First-principles data

Crystal & Space group & Case & Method & Remark & Result \\
\hline
GeSb2Se2Te2 & - & sheet, -2% uniaxial strain in its plane, at right angles to a shortest lattice vector & rVV10 & - & average nearest-neighbor distance ⟨dNN⟩ 2.884 angstrom; thickness between the outermost atoms 11.10 angstrom; shortest center-to-vertex distance in the Te coordination polyhedron 2.999 angstrom; d_max from Te to its first coordination shell 3.209 angstrom; in-plane transverse strain 0.645 % \\
AgBiCuNi & P3m1 & on the lattice of AgAuCuBi & PBEsol & - & average nearest-neighbor distance ⟨dNN⟩ 2.698 angstrom; mean distance d_avg of the 12 nearest atoms from the Ni site 2.953 angstrom \\
Al3NPSb & Imm2 & on the lattice of Ga3PNSb & PBE & - & average nearest-neighbor distance ⟨dNN⟩ 2.266 angstrom; mean first-shell distance at the Al site 2.292 angstrom \\
CuNiO2 & P2/m & on the lattice of MnNiO2 & PBE & - & average nearest-neighbor distance ⟨dNN⟩ 2.148 angstrom; mean distance d_avg of the 6 nearest atoms from the Cu site 2.157 angstrom \\
Mn2Ti2VZn3 & Amm2 & +3% biaxial strain in the (001) plane, other dimensions held & PBEsol & doubtful & average nearest-neighbor distance ⟨dNN⟩ 2.580 angstrom; shortest center-to-vertex distance in the Ti coordination polyhedron 2.707 angstrom; d_max from Ti to its first coordination shell 3.245 angstrom \\
calcite-type scandium orthoborate & - & on the lattice of InBO3 & r2SCAN & - & average nearest-neighbor distance ⟨dNN⟩ 1.543 angstrom; mean distance d_avg of the 6 nearest atoms from the Sc site 2.166 angstrom \\
CoFe4O5 & I4/mmm & +4.5% shear strain between [110] and [001] & PBEsol & doubtful: the cells may differ in a second way, such as a distortion that only some of them made, so their differences needn't come from the stated change & average nearest-neighbor distance ⟨dNN⟩ 2.082 angstrom; shortest center-to-vertex distance in the O coordination polyhedron 2.042 angstrom; d_max from O to its first coordination shell 2.254 angstrom \\
B4CaLi8O12Sr & P2/m & +1.5% shear strain between [001] and [010] & PBE & - & average nearest-neighbor distance ⟨dNN⟩ 1.653 angstrom; shortest center-to-vertex distance in the O coordination polyhedron 1.388 angstrom; d_max from O to its first coordination shell 1.406 angstrom \\
InNiSbZn & P3m1 & +1.5% biaxial strain in the (0001) plane, other dimensions held & PBE & - & average nearest-neighbor distance ⟨dNN⟩ 2.616 angstrom; shortest center-to-vertex distance in the In coordination polyhedron 2.703 angstrom; d_max from In to its first coordination shell 2.894 angstrom \\
NbW2ReS8 & Pmm2 & +1.6% uniaxial strain along [001], other dimensions held & rev-vdW-DF2 & - & average nearest-neighbor distance ⟨dNN⟩ 2.418 angstrom; shortest center-to-vertex distance in the Re coordination polyhedron 2.406 angstrom; d_max from Re to its first coordination shell 2.408 angstrom \\
SSeSn2 & - & atomically thin sheet & PBEsol & - & average nearest-neighbor distance ⟨dNN⟩ 2.625 angstrom; thickness between the outermost atoms 2.763 angstrom; cell length a 4.133 angstrom; length of lattice vector b 4.229 angstrom; mean first-shell distance at the Sn site 2.826 angstrom \\
MoReS3Se & Pmm2 & +1.2% shear strain between [001] and [100] & PBE+D3(BJ) & - & average nearest-neighbor distance ⟨dNN⟩ 2.411 angstrom; shortest center-to-vertex distance in the Se coordination polyhedron 2.526 angstrom; d_max from Se to its first coordination shell 2.541 angstrom \\
AlNaTe2 & I4/mcm & -1.5% biaxial strain in the (001) plane, other dimensions held & PBEsol & - & average nearest-neighbor distance ⟨dNN⟩ 2.830 angstrom; shortest center-to-vertex distance in the Te coordination polyhedron 2.643 angstrom; d_max from Te to its first coordination shell 2.643 angstrom \\
GeSe4Sn & - & atomically thin sheet, -2.4% biaxial strain in its plane & PBEsol & - & average nearest-neighbor distance ⟨dNN⟩ 2.567 angstrom; thickness between the outermost atoms 3.181 angstrom; shortest center-to-vertex distance in the Ge coordination polyhedron 2.543 angstrom; d_max from Ge to its first coordination shell 2.560 angstrom \\
GeIrNiSi & Pm & -2.25% biaxial strain in the (001) plane, other dimensions held & PBEsol & - & average nearest-neighbor distance ⟨dNN⟩ 2.323 angstrom; shortest center-to-vertex distance in the Ge coordination polyhedron 2.332 angstrom; d_max from Ge to its first coordination shell 2.716 angstrom \\
CdMoO6Te & - & atomically thin sheet, +0.5% biaxial strain in its plane & LDA & - & average nearest-neighbor distance ⟨dNN⟩ 1.843 angstrom; thickness between the outermost atoms 7.590 angstrom; shortest center-to-vertex distance in the Mo coordination polyhedron 1.686 angstrom; d_max from Mo to its first coordination shell 1.845 angstrom \\
Al3In & P-6m2 & on the lattice of CdAl3 & PBEsol & - & average nearest-neighbor distance ⟨dNN⟩ 2.813 angstrom; mean distance d_avg of the 12 nearest atoms from the In site 2.994 angstrom \\
CdGeI6 & - & atomically thin sheet, +1.6% biaxial strain in its plane & PBEsol & - & average nearest-neighbor distance ⟨dNN⟩ 2.783 angstrom; thickness between the outermost atoms 3.253 angstrom; shortest center-to-vertex distance in the I coordination polyhedron 2.758 angstrom; d_max from I to its first coordination shell 2.956 angstrom \\
Hf3Se8Sn & P-3m1 & +1.6% biaxial strain in the (0001) plane, other dimensions held & PBE+D3(BJ) & - & average nearest-neighbor distance ⟨dNN⟩ 2.693 angstrom; shortest center-to-vertex distance in the Se coordination polyhedron 2.685 angstrom; d_max from Se to its first coordination shell 2.749 angstrom \\
δ-MoN & P63mc & +2% uniaxial strain along [0001], other dimensions held & PBE & - & average nearest-neighbor distance ⟨dNN⟩ 2.162 angstrom; shortest center-to-vertex distance in the Mo coordination polyhedron 2.143 angstrom; d_max from Mo to its first coordination shell 2.260 angstrom \\
Ba2O6PbZr & Fm-3m & on the lattice of Ba2ZrTiO6 & PBE & - & average nearest-neighbor distance ⟨dNN⟩ 2.215 angstrom; mean distance d_avg of the 6 nearest atoms from the Pb site 2.101 angstrom \\
silicon dioxide (SiO2) & Pccn & +3% biaxial strain in the (100) plane, other dimensions held & r2SCAN & - & average nearest-neighbor distance ⟨dNN⟩ 1.630 angstrom; shortest center-to-vertex distance in the Si coordination polyhedron 1.629 angstrom; d_max from Si to its first coordination shell 1.635 angstrom \\
vanadium(IV) sulfide (VS2) & - & atomically thin sheet & PBEsol & - & average nearest-neighbor distance ⟨dNN⟩ 2.325 angstrom; thickness between the outermost atoms 2.939 angstrom; cell length a 3.120 angstrom; mean distance d_avg of the 6 nearest atoms from the V site 2.325 angstrom \\
chromium trifluoride (CrF3) & R-3c & on the lattice of MoF3 & PBEsol & - & average nearest-neighbor distance ⟨dNN⟩ 1.949 angstrom; mean distance d_avg of the 6 nearest atoms from the Cr site 1.949 angstrom \\
InSbTe3 & - & atomically thin sheet, +1.5% biaxial strain in its plane & PBEsol & - & average nearest-neighbor distance ⟨dNN⟩ 2.972 angstrom; thickness between the outermost atoms 6.950 angstrom; shortest center-to-vertex distance in the In coordination polyhedron 2.875 angstrom; d_max from In to its first coordination shell 3.140 angstrom \\
rock-salt niobium mononitride & - & on the lattice of ZrN & PBEsol & - & average nearest-neighbor distance ⟨dNN⟩ 2.276 angstrom; mean distance d_avg of the 6 nearest atoms from the Nb site 2.276 angstrom \\
B5Ga3N6P2 & P3m1 & on the lattice of Al3B5N6P2 & r2SCAN+rVV10 & - & average nearest-neighbor distance ⟨dNN⟩ 1.715 angstrom; mean distance d_avg of the 3 nearest atoms from the Ga site 1.724 angstrom \\
N7Sc5Y2 & C2/m & on the lattice of Sc5In2N7 & PBEsol & - & average nearest-neighbor distance ⟨dNN⟩ 2.220 angstrom; mean distance d_avg of the 6 nearest atoms from the Y site 2.320 angstrom \\
In2PSb & P-4m2 & on the lattice of In2PAs & PBE & - & average nearest-neighbor distance ⟨dNN⟩ 2.586 angstrom; mean distance d_avg of the 4 nearest atoms from the Sb site 2.726 angstrom \\
BaPbSn2O6 & Pmm2 & +2% biaxial strain in the (100) plane, other dimensions held & PBE & - & average nearest-neighbor distance ⟨dNN⟩ 2.228 angstrom; shortest center-to-vertex distance in the Ba coordination polyhedron 2.936 angstrom; d_max from Ba to its first coordination shell 3.172 angstrom \\
C2HfSi & Cm & +2.25% shear strain between [010] and [100] & PBEsol & - & average nearest-neighbor distance ⟨dNN⟩ 1.958 angstrom; shortest center-to-vertex distance in the Hf coordination polyhedron 2.104 angstrom; d_max from Hf to its first coordination shell 2.222 angstrom \\
MnO8Pt3 & C2/m & +1.5% biaxial strain in the (001) plane, other dimensions held & PBE & - & average nearest-neighbor distance ⟨dNN⟩ 1.981 angstrom; shortest center-to-vertex distance in the Pt coordination polyhedron 2.022 angstrom; d_max from Pt to its first coordination shell 2.055 angstrom \\